Compound; Space group; Case; Theory; Net spin moment of the cell [μB]; Largest spin moment on one atom [μB]
Ca1 Cl6 Mn1; -; neutral chlorine vacancy in a sheet, 32-atom cell; WC; 13; 3.530
Sc2GaAlN4; Pm; Cd substituting for Ga, 1 in 4; r²SCAN+rVV10; 1; 0.501
Mg1 O8 P2 Sn1; C2/m; bismuth substituting for tin, 1 in 4; r²SCAN+rVV10; 1; 0.150
ordered Hg0.5Zn0.5C2N2Se2; P1; neutral nitrogen vacancy, 28-atom cell; LDA; 1; 0.653